DFT results

With MEAM (force field), we obtain for V4Ni (C2/m) ((001)-plane biaxial strain: -3%) a minimum optical phonon frequency ω_min at the Γ point (imaginary modes negative) of 140.5 1/cm.
With DFT (PBEsol), we obtain for SrCa2O3 (P-3m1) (2 GPa) a minimum optical phonon frequency ω_min at the Γ point (imaginary modes negative) of 122.7 1/cm, an orientation-averaged phonon thermal conductivity at 300 K of 9.986 W/(m K), a lattice thermal conductivity κ_⊥ (normal to c) at 300 K of 10.61 W/(m K), a lattice thermal conductivity parallel to c (300 K) of 8.733 W/(m K) and an average lattice thermal conductivity of the isotopically pure crystal at 300 K of 10.09 W/(m K).
With PET-OMat-S (machine-learned potential), we obtain for Al4NP2As (P-4m2) a minimum optical phonon frequency ω_min at the Γ point (imaginary modes negative) of 86.68 1/cm, an orientation-averaged phonon thermal conductivity at 300 K of 18.77 W/(m K), a lattice thermal conductivity κ_⊥ (normal to c) at 300 K of 22.30 W/(m K), a lattice thermal conductivity parallel to c (300 K) of 11.72 W/(m K) and an average lattice thermal conductivity of the isotopically pure crystal at 300 K of 18.78 W/(m K).
With r2SCAN meta-GGA, we obtain for WInO4 (Cmmm) (+3% biaxial strain in the (001) plane, other dimensions held) a minimum optical phonon frequency ω_min at the Γ point (imaginary modes negative) of 98.85 1/cm.